At the a learned potential, in random cells that it relaxed and DFT didn't level, PtGe$_{2}$O$_{6}$ (P4$_{2}$/mnm) (pair: Ge Pt) shows a MLIP ordering energy (MLIP-relaxed cells, no DFT relaxation) of 14 meV atom⁻¹.

At the a learned potential, in random cells that it relaxed and DFT didn't level, GaAlSb$_{2}$ (P$\bar{4}$m2) (pair: Al Ga) shows a MLIP ordering energy (MLIP-relaxed cells, no DFT relaxation) of 0.0 meV atom⁻¹.

According to a learned potential, in random cells that it relaxed and DFT didn't, NaLiB$_{2}$C$_{2}$ (P6$_{3}$/mmc) (pair: Li Na) has a MLIP ordering energy (MLIP-relaxed cells, no DFT relaxation) of 32 meV atom⁻¹.

According to a learned potential, in random cells that it relaxed and DFT didn't, V$_{7}$Fe$_{17}$Ga$_{4}$Al$_{4}$ (I4/mmm) (pair: Fe V) has a MLIP ordering energy (MLIP-relaxed cells, no DFT relaxation) of 141 meV atom⁻¹.

At the a learned potential, in random cells that it relaxed and DFT didn't level, CaMgZn4Al4Ge4 (P-3m1) (pair: Ca Mg) shows a MLIP ordering energy (MLIP-relaxed cells, no DFT relaxation) of 3 meV atom⁻¹.

According to a learned potential, in random cells that it relaxed and DFT didn't, Y$_{3}$Pd$_{7}$Au$_{2}$ (P4/mmm) (pair: Au Pd) has a MLIP ordering energy (MLIP-relaxed cells, no DFT relaxation) of 8 meV atom⁻¹.

At the a learned potential, in random cells that it relaxed and DFT didn't level, BeSiSe$_{3}$ (Cc) (pair: Be Si) shows a MLIP ordering energy (MLIP-relaxed cells, no DFT relaxation) of 90 meV atom⁻¹.

At the a learned potential, in random cells that it relaxed and DFT didn't level, Ni$_{9}$In$_{7}$Ga$_{2}$ (P6/mmm) (pair: Ga In) shows a MLIP ordering energy (MLIP-relaxed cells, no DFT relaxation) of -7 meV atom⁻¹.

At the a learned potential, in random cells that it relaxed and DFT didn't level, Ni$_{2}$Cu$_{8}$Al (I4/mmm) (pair: Cu Ni) shows a MLIP ordering energy (MLIP-relaxed cells, no DFT relaxation) of 73 meV atom⁻¹.

According to a learned potential, in random cells that it relaxed and DFT didn't, Ta3Ru2 (R-3m) has a MLIP ordering energy (MLIP-relaxed cells, no DFT relaxation) of 160 meV atom⁻¹.